Computed values

crystal & space group & case & theory & remark & result \\
\hline
a-InGaZnO$_{4}$ (low density, 5.24 g/cc) & - & In atom (neighbours O at 2.06, 2.10, 2.18, 2.50 and 2.52 Å; H at 1.79 Å; nearest metal Zn at 3.16 Å; 1.79 Å from the defect) at interstitial H (charge -1; as H on metal; nearest metals In at 1.8 Å, In at 1.9 Å, Zn at 2.6 Å, Ga at 2.8 Å and In at 3.4 Å) & LAK ΔSCF on r²SCAN geometries & not checked against measurements; a learned potential made the glass; usually not the lowest form at this charge; includes a lasting rearrangement of the glass; without the cell's charged background, about 0.2 eV higher per unit of positive charge & core-level In 3d binding-energy shift (relative to its element's mean in the defect-free film) 0.06 eV \\
amorphous In-Ga oxide (In:Ga = 1:1) & - & O atom (bonded to 1 In and 2 Ga; 3.56 Å from the defect) at an O vacancy (charge +2; the missing O was bonded to 2 In and 1 Ga; nearest metals In at 2.1 Å, In at 2.7 Å, Ga at 3.0 Å, Ga at 3.1 Å and Ga at 3.2 Å) & LAK on r²SCAN geometries & such values missed their lab check; a learned potential made the glass; includes a lasting rearrangement of the glass & quadrupole coupling C_Q of ¹⁷O 4.85 MHz \\
stack of HfO2/nitrided SiO2 on Si(001) & - & interface 1, the upper (001) face of Si against SiO2 & HSE06 & one small model of the interface; this method missed its lab check & valence band offset (VBM of Si less that of amorphous SiO2) 3.77 eV; conduction band offset (CBM of amorphous SiO2 less that of Si) 2.58 eV \\
aqueous-phase [Bi(NH$_{3}$)$_{2}$(OH)(H$_{2}$O)$_{3}$]2+ & - & roughly octahedral, singlet & B3LYP-D4/C-PCM with no outer waters & - & shortest bond length from Bi to ammonia 2.377 Å; longest bond length from Bi to ammonia 2.406 Å; bond length from Bi to hydroxide 2.150 Å; shortest bond length from Bi to water 2.641 Å; longest bond length from Bi to water 2.763 Å \\
O vacancy occupied by a single H atom in a-In$_{2}$O$_{3}$ & - & - & HSE06 & a learned potential made the glass; not checked against measurements; the RPA puts such levels lower in energy; only 7 of 21 sites gave a value; leaves out sites that trap nothing; some of its traps are shallow in r2SCAN, and may ionise in a larger cell & standard deviation over sites of the transition level (+1/-1) 0.12 eV; standard deviation over sites of the transition level (+1/-1, after any downhill hop at each charge) 0.17 eV \\
the gas-phase dissociative ionization e⁻ + ZnCpCl → ZnCp + Cl⁺ + 2 e⁻ & - & - & ωB97M-V//ωB97X-D3(BJ) & not checked against measurements & thermochemical threshold energy at 0 K 17.38 eV \\
zirconium copper silicide (Zr$_{3}$Cu$_{4}$Si$_{4}$) & Immm, No. 71 & crystal structure from r²SCAN, cell edges a, b, c in order of increasing length & r²SCAN + Boltzmann transport with a constant mean free path & this method missed its lab check & apparent carrier density from the size of the mean Hall coefficient at 295 K 2.45 ×10²² cm⁻³; Hall mobility at 295 K per nm of mean free path 1.40 cm²/(V s) \\
NO on the Si-terminated (021) facet of TiSi$_{2}$ in the C49 structure (axis convention a < c < b) & - & - & detailed balance with unit sticking on optB88-vdW//rev-vdW-DF2 & the same calculation in rev-vdW-DF2 missed its lab check on binding energies; the surface itself rearranges & log10 of the desorption rate constant in s⁻¹ (200 °C) -12.3; log10 of the desorption rate constant in s⁻¹ (300 °C) -7.2; log10 of the desorption rate constant in s⁻¹ (400 °C) -3.6 \\
gaseous SiMe2Br2 & - & name: dibromodimethylsilane & binary-encounter-Bethe (BEB) theory on Hartree-Fock orbitals with an ωB97M-V threshold & not checked against measurements & peak total electron-impact ionization cross section 16.2 Å²; electron energy at the peak of the ionization cross section 66 eV \\
molybdenum phosphide (MoP) & P$\bar{6}$m2, No. 187 & P-site Cu, rich conditions defined by equilibrium with the elemental solids or by vacancy formation energies falling to zero, other intermetallic or compound phases disregarded & RPBE on r²SCAN geometries & not checked against measurements & solution energy (Mo-rich, Cu from bulk Cu) 1.17 eV; solution energy (P-rich, Cu from bulk Cu) 2.43 eV \\
isolated neutral V–Br atom pair & - & state: lowest found, energy reference: free atoms & scalar-relativistic LDA & not checked against measurements & interaction energy (1.2 Å apart) 45.88 eV; interaction energy (1.3 Å apart) 28.36 eV; interaction energy (1.4 Å apart) 16.91 eV; interaction energy (1.5 Å apart) 9.323 eV; interaction energy (1.6 Å apart) 4.289 eV; interaction energy (1.8 Å apart) -1.351 eV \\
rearranged form of bare monoclinic HfO2(001) & - & recoil ejection of O from the surface, 10.43 eV primary knock-on atom O in the topmost position, 2 O–Hf bonds to the slab, directed along the normal toward vacuum, 1.06 nm² cell, 0 K, one simulation & r²SCAN molecular dynamics & - & force pulling the O back (at 4.94 fs) 5.80 eV/Å; force pulling the O back (at 10.77 fs) 6.15 eV/Å; force pulling the O back (at 17.06 fs) 3.10 eV/Å; force pulling the O back (at 26.51 fs) 1.82 eV/Å; force pulling the O back (at 38.19 fs) 1.11 eV/Å; force pulling the O back (at 52.41 fs) 0.55 eV/Å \\
amorphous mixed oxide of indium, gallium and zinc in the atomic proportions 2:2:1 & - & In atom (neighbours O at 2.11, 2.12, 2.14, 2.17 and 2.18 Å; nearest metal Zn at 3.13 Å; 3.02 Å from the defect) at interstitial H (charge +1; as a hydroxyl; nearest metals In at 2.5 Å, In at 2.7 Å, In at 2.7 Å, In at 2.7 Å and Zn at 2.7 Å) & HSE06 ΔSCF on r²SCAN geometries & not checked against measurements; a learned potential made the glass; includes a lasting rearrangement of the glass; without the cell's charged background, about 0.2 eV higher per unit of positive charge & core-level In 3d binding-energy shift (relative to its element's mean in the defect-free film) 0.12 eV \\
*C$_{2}$H$_{4}$ → *CH$_{2}$CH + *H over W(110) & - & - & rev-vdW-DF2 & - & C-H distance in the transition state (breaking bond) 1.65 Å; magnitude of the transition state's imaginary frequency (rigid slab) 817 cm-1; net Bader charge on the adsorbate in the transition state -1.07 e; zero-point correction to the forward barrier -0.13 eV \\
fluorinated (10$\bar{1}$0) facet of wurtzite-phase ZnO carrying 11.9 F per square nanometre & - & reaction Zn(NMe2)* + F* + HNMe2(g) → Zn(NMe2)2* + HF(g) at a top Zn atom (originally bonded to 4 F and 1 O), 1.34 nm² supercell & HSE06-D3(BJ)//r²SCAN+rVV10 & not checked against measurements; the last uptake includes an O atom's return to its site; the surface is metastable, as it has a lower form & reaction energy of the ligand's uptake 0.22 eV \\
Hf$_{0.5}$Zr$_{0.5}$O$_{2}$ with the monoclinic P21/c structure and 25% cationic substitution by Ti & - & stress-free, Hf$_{12}$Zr$_{12}$Ti$_{8}$O$_{64}$ SQS supercell, one configuration & r²SCAN & not checked against measurements & mean optical permittivity 5.14 \\